When the γ-line for a rigid shift of 1/2[1-10] on the (111) plane of cubic zinc sulfide ZnS (F-43m, no. 216) (in the shuffle set, with 10×10²⁰ free electrons per cm³) is calculated with r²SCAN, the magnitude of the slip vector is 3.812 angstrom.

When a Sb–vacancy defect pair (Sb_{Si}–V_{Si}) in c-Si (charge 0, spin 1/2, about Cs symmetry, nucleus: Si with 4 Si at 2.34 to 2.38 Å, 5.92 Å from the atom with the most spin, mean of 2 alike) is calculated with r2SCAN on HSE06 geometries (remark: the ground state is unsure; the isotropic part lacks core polarization), the isotropic HFCC of ²⁹Si is -14.3 MHz and the silicon-29 dipolar hyperfine coupling constant (A∥ − A_iso)/2 is -2.87 MHz.

When electron-impact ion-pair formation from gas-phase GaCl3(C2H4) giving GaCl2(C2H4)⁺ and Cl⁻ is calculated with B2GP-PLYP-D3(BJ)//ωB97X-D3(BJ) (remark: not checked against measurements), the thermochemical threshold at 0 K is 7.69 eV.

When an O atom (neighbours Ga at 1.85 Å (which has 4 O), In at 2.12 Å (5 O), In at 2.15 Å (5 O); 3.6 Å from the defect) at an O vacancy (charge 0; the missing O was bonded to 3 In and 1 Ga; nearest metals Ga at 1.4 Å, In at 1.9 Å, In at 2.2 Å, In at 2.6 Å and Ga at 3.4 Å) in amorphous InGaZnO4 is calculated with r2SCAN ΔSCF (remark: not checked against measurements; a learned potential made the glass), the XPS chemical shift ΔEb of the O 1s level relative to its mean in the defect-free film is -0.16 eV.

We ran optB88-vdW//rev-vdW-DF2 on Al adlayer on the Rh(211) surface (1.07 nm² cell) (remark: not checked against measurements) and found that its adlayer formation energy per adsorbate at 16.9/nm², with bulk Al as the reference state is -1.16 eV.

When an isolated neutral K–Mn atom pair (lowest electronic state found) is calculated with scalar-relativistic r2SCAN, the HOMO energy at 1.1 Å is -4.13 eV, the HOMO energy at 1.2 Å is -4.30 eV, the HOMO energy at 1.3 Å is -3.82 eV, the HOMO energy at 1.4 Å is -3.49 eV, the HOMO energy at 1.5 Å is -2.97 eV and the HOMO energy at 1.6 Å is -3.12 eV.

We ran PBEsol on HSE06 geometries on a B–vacancy defect pair (B_{Si}–V_{Si}) in zinc-blende Si0.5Ge0.5 (F-43m, no. 216) (an ordered alloy, charge -1, spin 1, about Cs symmetry, nucleus: Si with 4 Ge at 2.40 to 2.43 Å, 5.74 Å from the atom with the most spin, mean of 2 alike) and found that its net spin within the atom's Voronoi cell is 0.055 electrons.

We ran r2SCAN-D4//PBE0-D3(BJ) on the gas-phase reaction Ti(NEt2)4 → TiH(NEt2)3 + EtN=CHMe (remark: not checked against measurements) and found that its ΔH^‡(298 K), single step is 181.2 kJ/mol.

When the reaction N-H* + Hf(NMe2)4 → N-Hf(NMe2)3* + HNMe2 (Hf(NMe2)4 = tetrakis(dimethylamido)hafnium) at a full inhibitor layer of benzotriazole (bound by benzotriazole + NH2* → C6H4N3* + NH3; 3.4 per nm²) on a-Si3N4 with 4.3 NH2/nm² and 4.3 NH/nm² (1.16 nm² cell, gas at 10 Pa) is calculated with transition-state theory on rev-vdW-DF2//r2SCAN+rVV10 (remark: not checked against measurements; from a constrained structure, not a true saddle; its edge-sharing tetrahedra may be unusually reactive; one patch of a glass that a learned potential made; the slab has a lower form; with estimated vibrations), the common logarithm of the forward reaction rate coefficient (per second, from the adsorbed state) at 250 °C is -32.4.

We ran LDA on polar Pca2₁ ZrO2 containing Sr on 6.25% of cation sites together with compensating O-site vacancies on 3.12% of O sites ((111) film at -2% biaxial strain, one quasi-random Zr30Sr2O62 cell, single domain, axis 1 the long one and 3 along the polarization as counted from fluorite) (remark: not checked against measurements; the polar phase is strongly distorted) and found that its C44 is 76 GPa, its C55 is 71 GPa and its C66 is 85 GPa.

When an interstitial Cs in fluorinated silica glass (SiOF) containing 7% F (Fermi level at mid-gap) is calculated with r2SCAN+rVV10 on r2SCAN geometries (remark: not checked against measurements; the glass is a bond-switching model), the energetically favoured charge state is 1 e.

We ran r2SCAN+rVV10 on rescaled rev-vdW-DF2 geometries on As in place of one Si atom in the top plane of the Si-terminated IrSi(011) surface (axes b < a < c) (remark: the same calculation in rev-vdW-DF2 missed its lab check on pure metals; reference state: a whole plane shifted sideways, so it may depend on the slab's size) and found that its E_seg (vs. equivalent site 4.5 Å deep, negative when this site is preferred) is -0.94 eV.